Computed values

We ran DFT-r2SCAN on tetragonal terbium rhodium boride TbRh4B4 (space group P4_2/nmc) and found that its bulk modulus is 244 GPa. We ran DFT-r2SCAN on orthorhombic strontium nickel arsenide SrNiAs2 (space group Cmcm) and found that its bulk modulus is 79 GPa. When orthorhombic K3Hg11 intermetallic (space group Immm) is calculated with DFT-r2SCAN, the bulk modulus is 17 GPa. When triclinic silver cobalt fluoride Ag7CoF12 (space group P-1) is calculated with r²SCAN+U, the bulk modulus is 54 GPa. We ran r²SCAN+U on InAlCr2O6 (space group R3) and found that its bulk modulus is 223 GPa. We ran DFT-r2SCAN on tetragonal terbium palladium silicide TbPd2Si2 (space group I4/mmm) and found that its bulk modulus is 143 GPa. When rhombohedral Y2SbTe (space group R-3m) is calculated with r²SCAN+rVV10, the bulk modulus is 66 GPa. When monoclinic calcium hafnium vanadium oxide Ca2HfVO6 (space group P2_1/c) is calculated with r²SCAN+U, the bulk modulus is 181 GPa.